Calculated properties

crystal, symmetry, case, functional, result
GaAl5N6 (gallium aluminum nitride), "Pm, no. 6", -, DFT (PBEsol), minimum optical phonon frequency ω_min at the Γ point (imaginary modes negative) 152.6 1/cm; direction-averaged optical dielectric constant 4.810; zero-frequency electronic refractive index (directional average) 2.193
ordered Si0.5Ge0.5, "Amm2, no. 38", ε_biax = +1.2% in the (100) plane, GFN1-xTB (tight binding), minimum optical phonon frequency ω_min at the Γ point (imaginary modes negative) 62.47 1/cm
MnCoSb6, C2/m, -, PET-OMat-S (machine-learned potential), minimum optical phonon frequency ω_min at the Γ point (imaginary modes negative) 64.89 1/cm
Cd3MgS2Se2, Cmm2, -, DFT (PBEsol), minimum optical phonon frequency ω_min at the Γ point (imaginary modes negative) 44.41 1/cm
ordered In0.2Ga0.8As, "R3m, no. 160", -, PET-OMat-S (machine-learned potential), minimum optical phonon frequency ω_min at the Γ point (imaginary modes negative) 35.03 1/cm
Ta-Al compound TaAl3, "Cmmm, no. 65", -, DFT (PBEsol), minimum optical phonon frequency ω_min at the Γ point (imaginary modes negative) 60.96 1/cm
Si, -, isolated sheet, DFT (PBEsol), minimum optical phonon frequency ω_min at the Γ point (imaginary modes negative) -125.9 1/cm
Au4Ag5Sb3 (gold silver antimonide), "P3m1, no. 156", -, PET-OMat-S (machine-learned potential), minimum optical phonon frequency ω_min at the Γ point (imaginary modes negative) 11.43 1/cm
RuIr3O8 (ruthenium iridium oxide), "R-3, no. 148", -, DFT (PBE), minimum optical phonon frequency ω_min at the Γ point (imaginary modes negative) 186.0 1/cm
ordered In0.5Ga0.5Se, "R3m, no. 160", +3% biaxial (0001) strain at constant perpendicular cell length, PBE+D3(BJ), minimum optical phonon frequency ω_min at the Γ point (imaginary modes negative) 45.54 1/cm
ordered AlSe0.5S0.5, "P-6m2, no. 187", ε_biax = -0.8% in the (0001) plane, PET-OMat-S+D3(BJ) (machine-learned potential), minimum optical phonon frequency ω_min at the Γ point (imaginary modes negative) 27.42 1/cm
ordered Mg0.5Zn0.5O, "P3m1, no. 156", -, DFT (PBEsol), minimum optical phonon frequency ω_min at the Γ point (imaginary modes negative) 83.95 1/cm; direction-averaged optical dielectric constant 3.820; zero-frequency electronic refractive index (directional average) 1.954